diffusion of the pair of substitutional Sn and a vacancy on Al sites along the Σ5 (310)[001] symmetric tilt grain boundary in CsCl-type IrAl | PBEsol (remark: not checked against measurements) | defect segregation energy, E_seg, from the IrAl bulk to the boundary (negative for attraction) -1.72 eV